DFT (r2SCAN) predicts that TaW (space group Imma) has a 450 nm reflectance of 51 %, a 550 nm reflectance of 53 %, a 633 nm reflectance of 56 % and a 650 nm reflectance of 57 %.
DFT (r2SCAN) gives Hf₈C₄ON₃ (space group R3̄m) a 450 nm reflectance of 18 %, a 550 nm reflectance of 54 %, a 633 nm reflectance of 68 % and a 650 nm reflectance of 70 %.
DFT (r2SCAN) predicts that MgHf₄S₈ (space group C2/m) has a 450 nm reflectance of 34 %, a 550 nm reflectance of 20 %, a 633 nm reflectance of 15 % and a 650 nm reflectance of 14 %.
DFT (r2SCAN) gives V₁₂Rh₃Pt (space group Pmmm) a 450 nm reflectance of 62 %, a 550 nm reflectance of 67 %, a 633 nm reflectance of 71 % and a 650 nm reflectance of 70 %.
DFT (r2SCAN) gives BaPt₄In₆ (space group P6̄m2) a 450 nm reflectance of 46 %, a 550 nm reflectance of 64 %, a 633 nm reflectance of 68 % and a 650 nm reflectance of 69 %.
r2SCAN+rVV10 predicts that Y₂BiAs (space group P6₃/mmc) has a 450 nm reflectance of 42 %, a 550 nm reflectance of 37 %, a 633 nm reflectance of 37 % and a 650 nm reflectance of 36 %.
DFT (r2SCAN) predicts that MgRh₆As₄ (space group P6̄m2) has a 450 nm reflectance of 50 %, a 550 nm reflectance of 47 %, a 633 nm reflectance of 47 % and a 650 nm reflectance of 48 %.
DFT (r2SCAN) gives BaPd₄As₃ (space group P4/mmm) a 450 nm reflectance of 38 %, a 550 nm reflectance of 58 %, a 633 nm reflectance of 64 % and a 650 nm reflectance of 66 %.
DFT (r2SCAN) gives YbHg₃ (space group P6₃/mmc) a 450 nm reflectance of 70 %, a 550 nm reflectance of 68 %, a 633 nm reflectance of 65 % and a 650 nm reflectance of 65 %.
DFT (r2SCAN) gives Pd₅TlAs (space group P4/mmm) a 450 nm reflectance of 55 %, a 550 nm reflectance of 65 %, a 633 nm reflectance of 64 % and a 650 nm reflectance of 64 %.
DFT (r2SCAN) predicts that Co₂NiZn (space group P4mm) has a 450 nm reflectance of 60 %, a 550 nm reflectance of 66 %, a 633 nm reflectance of 67 % and a 650 nm reflectance of 68 %.
DFT (r2SCAN) predicts that TbAu₂Al₂ (space group P4/nmm) has a 450 nm reflectance of 46 %, a 550 nm reflectance of 47 %, a 633 nm reflectance of 58 % and a 650 nm reflectance of 59 %.
DFT (r2SCAN) gives Sr₃AuZn (space group Pmmn) a 450 nm reflectance of 43 %, a 550 nm reflectance of 63 %, a 633 nm reflectance of 70 % and a 650 nm reflectance of 71 %.
DFT (r2SCAN) gives ScHfNiIr (space group F4̄3m) a 450 nm reflectance of 34 %, a 550 nm reflectance of 36 %, a 633 nm reflectance of 44 % and a 650 nm reflectance of 45 %.
DFT (r2SCAN) gives MgAuAl4Ge2 (space group R-3m) a 450 nm reflectance of 50 %, a 550 nm reflectance of 46 %, a 633 nm reflectance of 42 % and a 650 nm reflectance of 41 %.
DFT (r2SCAN) predicts that BaAu₂AlGe (space group P4/nmm) has a 450 nm reflectance of 50 %, a 550 nm reflectance of 55 %, a 633 nm reflectance of 53 % and a 650 nm reflectance of 52 %.
DFT (r2SCAN) gives RuRhPd (space group P4/nmm) a 450 nm reflectance of 74 %, a 550 nm reflectance of 78 %, a 633 nm reflectance of 81 % and a 650 nm reflectance of 81 %.
DFT (r2SCAN) gives Y₆PdAg₅ (space group Cmmm) a 450 nm reflectance of 33 %, a 550 nm reflectance of 41 %, a 633 nm reflectance of 48 % and a 650 nm reflectance of 52 %.
DFT (r2SCAN) gives Sc₅NiRu₄ (space group P4/mmm) a 450 nm reflectance of 39 %, a 550 nm reflectance of 41 %, a 633 nm reflectance of 38 % and a 650 nm reflectance of 38 %.
DFT (r2SCAN) gives Y₂MgRh₄Ga₃ (space group P4̄m2) a 450 nm reflectance of 58 %, a 550 nm reflectance of 55 %, a 633 nm reflectance of 56 % and a 650 nm reflectance of 57 %.
DFT (r2SCAN) predicts that La₂Ir₅Zn₅ (space group Pmmm) has a 450 nm reflectance of 51 %, a 550 nm reflectance of 59 %, a 633 nm reflectance of 63 % and a 650 nm reflectance of 64 %.
DFT (r2SCAN) gives Ag₄Au₃Sn (space group Immm) a 450 nm reflectance of 58 %, a 550 nm reflectance of 77 %, a 633 nm reflectance of 83 % and a 650 nm reflectance of 84 %.
DFT (r2SCAN) predicts that Hf₃Zn₂Al (space group P4/mmm) has a 450 nm reflectance of 50 %, a 550 nm reflectance of 53 %, a 633 nm reflectance of 54 % and a 650 nm reflectance of 55 %.
DFT (r2SCAN) predicts that Fe₂Ni₂Ir (space group C2/m) has a 450 nm reflectance of 60 %, a 550 nm reflectance of 63 %, a 633 nm reflectance of 66 % and a 650 nm reflectance of 66 %.